Calculations on FeNb$_{2}$O$_{7}$ [P-1] with r²SCAN+U+rVV10 yield a volume of 12 Å³ per atom.
With r²SCAN+rVV10, we obtain for Y$_{3}$RuSb$_{4}$ [P6$_{3}$/mmc] a volume of 27 Å³ per atom.
Calculations on Rh$_{5}$Pt [Cmmm] with r2SCAN meta-GGA yield a volume of 14 Å³ per atom.
Calculations on LaGe3N5 [P21/c] with r2SCAN meta-GGA yield a volume of 14 Å³ per atom.
With r2SCAN meta-GGA, we obtain for Fe$_{3}$Ga$_{4}$Ge$_{3}$ [Im-3m] a volume of 15 Å³ per atom.
With r²SCAN+rVV10, we obtain for Hg3(BH4)2Te2 [I212121] (no spin) a volume of 16 Å³ per atom.
With r2SCAN meta-GGA, we obtain for HfTi$_{2}$N$_{4}$ [C2/c] a volume of 12 Å³ per atom.
With r2SCAN meta-GGA, we obtain for Ba3InSb4Y [Pnma] a volume of 38 Å³ per atom.
With r2SCAN meta-GGA, we obtain for NiCrO$_{3}$ [R-3] a volume of 9 Å³ per atom.
With r²SCAN+rVV10, we obtain for MgAlSb [P3m1] a volume of 24 Å³ per atom.
With r2SCAN meta-GGA, we obtain for CaNdCo$_{3}$ [Cmc2$_{1}$] a volume of 19 Å³ per atom.
Calculations on Sc2IrO5 [P1] with r2SCAN meta-GGA yield a volume of 11 Å³ per atom.
Calculations on Ti$_{2}$Mn$_{3}$Al [C2/m] with r2SCAN meta-GGA yield a volume of 15 Å³ per atom.
Calculations on Hf$_{3}$N [P2/m] with r2SCAN meta-GGA yield a volume of 17 Å³ per atom.
Calculations on SrCaSc2O5 [P21] with r2SCAN meta-GGA yield a volume of 13 Å³ per atom.
With DFT (PBEsol), we obtain for Ti$_{5}$Mn$_{4}$Ga [P4/mmm] a volume of 13 Å³ per atom.
Calculations on RhGa$_{3}$P$_{2}$ [C2/m] with r²SCAN+rVV10 yield a volume of 18 Å³ per atom.
Calculations on Mg$_{3}$Hf$_{5}$B$_{8}$ [P-3m1] with r2SCAN meta-GGA yield a volume of 13 Å³ per atom.
With r2SCAN meta-GGA, we obtain for Y$_{2}$Si [P4/nmm] a volume of 25 Å³ per atom.
Calculations on Gd2SnO5 [R3m] with r²SCAN+rVV10 yield a volume of 13 Å³ per atom.
Calculations on LuCuO$_{3}$ [P2$_{1}$/c] with r²SCAN+U yield a volume of 12 Å³ per atom.
Calculations on Ba3Zn3N4 [C2/m] with r2SCAN meta-GGA yield a volume of 24 Å³ per atom.
Calculations on PtHf4N3 [P63/mmc] with DFT (PBEsol) yield a volume of 13 Å³ per atom.
With r²SCAN+rVV10, we obtain for GaP$_{3}$N$_{6}$ [P6/mmm] a volume of 11 Å³ per atom.